Calculated properties

Q: What does DFT (r2SCAN) give for Y2Al3Si2 [C2/m]?
A: The Y a-axis RMS displacement at 298 K is 0.062 angstrom, the rms displacement of Y along the b axis at 298 K is 0.067 angstrom, the Y c-axis RMS displacement at 298 K is 0.071 angstrom, the Al a-axis RMS displacement at 298 K is 0.105 angstrom, the rms displacement of Al along the b axis at 298 K is 0.083 angstrom and the Al c-axis RMS displacement at 298 K is 0.087 angstrom.

Task: estimate the DFT (r2SCAN) result for TiRhPdCu [Pmmm].
Answer: phonon cutoff energy 37 meV

Q: What does r2SCAN+U and HSE06 give for BaCo$_3$H$_2$O$_{10}$V$_2$ [R$\bar{3}$m, no. 166] (remark: has imaginary modes)?
A: The electronic part of the relative permittivity (ε$_{el}$) is 3.82, the refr. index is 1.96, the birefringence is 0.001, the electronic zero-frequency reflectivity R(0) is 0.105, the optical polarizability is 24.6 Å³ per formula unit and the maximum polar-mode LO frequency ω$_{LO}$ is 3209 cm^-1.

Task: estimate the HSE06+SOC result for Sb$_2$Te$_5$ [C2/m, no. 12].
Answer: intrinsic conductivity normalised by the relaxation time τ at room temperature 0.00019 ×10¹⁸ per Ω m s, intrinsic conductivity normalised by the relaxation time τ at 600 K 0.054 ×10¹⁸ per Ω m s and intrinsic conductivity normalised by the relaxation time τ at 900 K 0.45 ×10¹⁸ per Ω m s

Q: What does r2SCAN+rVV10 give for Ac$_2$ClI$_2$N [Ibam, no. 72] (at T = 300 K)?
A: The ω at 50% κ$_{ph}$ accumulation (100 nm grains) is 53 cm^-1 and the ω at 90% κ$_{ph}$ accumulation (100 nm grains) is 353 cm^-1.

Task: estimate the DFT (r2SCAN) result for Ca2LaTaO6 [Pc] (at 300 K).
Answer: intragrain lattice thermal conductivity along a for a grain size of 100 nm 1.5 W m-1 K-1, lattice thermal conductivity κ$_L$ of an individual 100 nm crystallite along the b axis 1.4 W m-1 K-1 and c-axis lattice thermal conductivity of a single 100 nm grain 1.5 W m-1 K-1

Task: estimate the r2SCAN+U result for Cu$_2$NiMn$_3$O$_8$ (copper nickel manganese oxide) [R$\bar{3}$m, no. 166] (at T = 600 K).
Answer: a-axis lattice thermal conductivity 2.6 W m-1 K-1, lattice contribution to the b-axis thermal conductivity 2.6 W m-1 K-1 and lattice part of the thermal conductivity along c 3.1 W m-1 K-1

Task: estimate the r2SCAN+rVV10 result for ordered Mg$_{0.5}$Zn$_{0.5}$Te [P$\bar{4}$m2, no. 115].
Answer: formation energy relative to the convex hull 21 meV/atom, crystal binding energy relative to isolated atoms 2.89 eV/atom, D$_{calc}$ 4.66 g/cm3 and formation energy with SOC -0.751 eV/atom

Q: What does DFT (r2SCAN) give for CuAu-ordered copper indium sulfide [P$\bar{4}$m2, no. 115] (at T = 300 K)?
A: The lattice component of thermal conductivity (κ$_l$) is 9.2 W m-1 K-1, the lattice thermal conductivity κ$_{pure}$ of isotopically pure material is 9.3 W m-1 K-1, the lattice thermal conductivity at a crystallite size of 100 nm is 4.1 W m-1 K-1, the thermal diffusivity due to phonons is 5.2 mm²/s, the C$_V$/V is 1.79 MJ/(m³ K) and the heat-capacity-weighted anharmonic phonon linewidth as a percentage of frequency is 1.8.
As measured, CuInS2 (chalcopyrite, I-42d) has a thermal conductivity of 0.037 W/(cm K), or 3.7 W/(m K).

Task: estimate the DFT (r2SCAN) result for Ba$_2$N$_2$O$_{12}$Si$_6$Sr [P$\bar{3}$, no. 147].
Answer: frequency of the highest phonon mode 1139 cm^-1, maximum longitudinal phonon frequency at the Gamma point 1139 cm^-1, average phonon frequency 483 cm^-1, Θ$_D$ from the first moment of the phonon DOS 927 K, widest phononic band gap 139 cm^-1 and zero-point vibrational energy 89.9 meV/atom

Q: What does DFT (r2SCAN) give for TmRuGe [Pnma]?
A: The phonon cutoff energy is 29 meV.

Q: What does DFT (r2SCAN) give for ordered Ga$_{0.25}$Al$_{0.75}$N [Cm, no. 8] (at T = 300 K)?
A: The lattice component of thermal conductivity (κ$_l$) is 150 W m-1 K-1, the lattice thermal conductivity κ$_{pure}$ of isotopically pure material is 150 W m-1 K-1, the lattice thermal conductivity at a crystallite size of 100 nm is 41 W m-1 K-1, the thermal diffusivity due to phonons is 60 mm²/s, the C$_V$/V is 2.43 MJ/(m³ K) and the heat-capacity-weighted anharmonic phonon linewidth as a percentage of frequency is 0.26.

Task: estimate the r2SCAN+rVV10 result for SSiTe [P2$_1$/c, no. 14].
Answer: mean onsite force constant of the silicon atoms 249 N/m, mean onsite force constant of the tellurium atoms 118 N/m and mean onsite force constant of the sulfur atoms 169 N/m

Q: What does r2SCAN+SOC give for Ag2InGaSe4 [I-4] (remark: The undoped crystal's own electrons and holes change the coefficient by 10 μV/K or more up to 10¹⁸ per cm³ at 600 K and up to 10¹⁹ at 900 K, and the second set's often at heavier doping and lower temperature too. Those values, of which some even have their sign reversed, hang on the gap, and on giving electrons and holes the same relaxation time. r2SCAN usually makes a gap too narrow. HSE06 gives these bands a gap of 1.15 eV)?
A: The undoped electrical conductivity over relaxation time along the a axis at 600 K is 0.010 ×10¹⁸ per Ω m s, the undoped electrical conductivity over relaxation time along the a axis at 900 K is 0.14 ×10¹⁸ per Ω m s, the c-axis electrical conductivity per relaxation time σ/τ of the undoped material at 600 K is 0.011 ×10¹⁸ per Ω m s and the c-axis electrical conductivity per relaxation time σ/τ of the undoped material at 900 K is 0.16 ×10¹⁸ per Ω m s.

Task: estimate the r2SCAN+rVV10 result for rubidium disulfide (Rb$_2$S$_2$) [P$\bar{6}$2m, no. 189] (at T = 300 K).
Answer: lattice component of thermal conductivity (κ$_l$) 1.1 W m-1 K-1, lattice thermal conductivity κ$_{pure}$ of isotopically pure material 1.1 W m-1 K-1, lattice thermal conductivity at a crystallite size of 100 nm 0.90 W m-1 K-1, thermal diffusivity due to phonons 0.97 mm²/s, C$_V$/V 1.16 MJ/(m³ K) and heat-capacity-weighted anharmonic phonon linewidth as a percentage of frequency 7.4

Task: estimate the DFT (r2SCAN) result for La$_2$O$_6$Se [C2/c, no. 15] (at T = 600 K).
Answer: force from third-order IFCs as % of that from second-order IFCs at classical thermal displacements 23, four-phonon scattering as a percentage of all scattering of heat-carrying phonons 13 and percentage of κ$_{lat}$ carried by phonon coherences 22